{"compound": "intermetallic MgPd₂Al₂", "space_group": "P1̄, no. 2", "method": "r²SCAN", "lattice constant a [Å]": 3.091, "lattice constant b [Å]": 4.226, "lattice constant c [Å]": 6.682, "density [g/cm³]": 6.011, "mean distance to the nearest neighbour [Å]": 2.611, "mean distance from Pd to its 11 nearest neighbours [Å]": 2.809}
{"compound": "intermetallic SrZnSn₂", "space_group": "P2₁/m, no. 11", "system": "Ga_{Zn} defect, 12.5% Ga substitution", "method": "r²SCAN", "lattice constant a [Å]": 5.014, "lattice constant b [Å]": 4.574, "lattice constant c [Å]": 9.913, "mean distance from the doped site to its 5 nearest neighbours [Å]": 2.810, "change in volume per atom [%]": 0.789}
{"compound": "intermetallic Mg₃Pd₄In₂", "space_group": "P3̄m1, no. 164", "method": "r²SCAN", "lattice constant a [Å]": 4.527, "lattice constant c [Å]": 8.616}
{"compound": "Ru3Sn7", "space_group": "Im-3m", "system": "Sb substituting for Sn (4-fold site), 1 in 28", "method": "r²SCAN", "lattice constant a [Å]": 9.399, "mean distance from the doped site to its 4 nearest neighbours [Å]": 2.730, "change in volume per atom [%]": -0.193}
{"compound": "Ti₂GaC MAX phase", "space_group": "P6₃/mmc, no. 194", "system": "Cu_{Ga} defect, 25% Cu substitution", "method": "r²SCAN", "lattice constant a [Å]": 3.055, "lattice constant c [Å]": 13.29, "mean distance from the doped site to its 12 nearest neighbours [Å]": 2.891, "change in volume per atom [%]": -1.275}
{"compound": "intermetallic Nb₂Fe₃Co", "space_group": "R3̄m, no. 166", "system": "Ga_{Co} defect, substituted fraction x = 1/4", "method": "r²SCAN", "lattice constant a [Å]": 4.877, "lattice constant c [Å]": 11.95, "mean distance from the doped site to its 6 nearest neighbours [Å]": 2.487, "change in volume per atom [%]": 0.289}
{"compound": "intermetallic HfGa₇", "space_group": "Fm3̄m, no. 225", "system": "Si_{Ga} defect (next to 12 Ga), substituted fraction x = 1/28", "method": "r²SCAN", "lattice constant a [Å]": 8.202, "mean distance from the doped site to its 12 nearest neighbours [Å]": 2.853, "change in volume per atom [%]": -0.600}
{"compound": "intermetallic ScZrIn", "system": "film, in (100) orientation,, ~8 Å thick", "method": "GGA-PBEsol", "lattice constant a [Å]": 3.288, "lattice constant b [Å]": 12.28, "mean distance to the nearest neighbour [Å]": 3.021, "height between the outermost atoms [Å]": 6.685}
{"compound": "MgTe", "space_group": "R3m", "system": "In substituting for Mg (site 1 of 3), 1 in 21", "method": "HSE06", "lattice constant a [Å]": 4.594, "lattice constant c [Å]": 33.62, "mean distance from the doped site to its 4 nearest neighbours [Å]": 2.987, "change in volume per atom [%]": 1.109}
{"compound": "yttrium zirconate", "space_group": "C2/m, no. 12", "method": "HSE06", "lattice constant a [Å]": 6.888, "lattice constant b [Å]": 9.505, "lattice constant c [Å]": 5.561, "density [g/cm³]": 4.377, "mean distance to the nearest neighbour [Å]": 2.020, "β of the conventional cell [°]": 100.2}
{"compound": "intermetallic BaRuIn₃", "space_group": "R3̄m, no. 166", "system": "Ir_{Ru} defect, substituted fraction x = 1/7", "method": "r²SCAN", "lattice constant a [Å]": 7.336, "lattice constant c [Å]": 8.981, "mean distance from the doped site to its 6 nearest neighbours [Å]": 2.606, "change in volume per atom [%]": 0.052}
{"compound": "NiCu₃O₆ (nickel copper oxide)", "space_group": "Cmmm, no. 65", "method": "r²SCAN", "lattice constant a [Å]": 7.140, "lattice constant b [Å]": 9.493, "lattice constant c [Å]": 2.876}
{"compound": "ZrVB₄ (zirconium vanadium boride)", "space_group": "P6/mmm, no. 191", "system": "Hf_{Zr} defect, substituted fraction x = 1/4", "method": "r²SCAN", "lattice constant a [Å]": 3.076, "lattice constant c [Å]": 6.559, "mean distance from the doped site to its 12 nearest neighbours [Å]": 2.513, "change in volume per atom [%]": -0.529}
{"compound": "In₅Ga₂Sb₇ (indium gallium antimonide)", "space_group": "F222, no. 22", "method": "r²SCAN", "lattice constant a [Å]": 3.203, "lattice constant b [Å]": 8.108, "lattice constant c [Å]": 57.06}
{"compound": "CsRbS₂ (cesium rubidium sulfide)", "space_group": "Imm2, no. 44", "method": "HSE06", "lattice constant a [Å]": 5.128, "lattice constant b [Å]": 7.197, "lattice constant c [Å]": 8.858}
{"compound": "C15b MgPrNi₄", "method": "GGA-PBEsol", "lattice constant a [Å]": 6.921}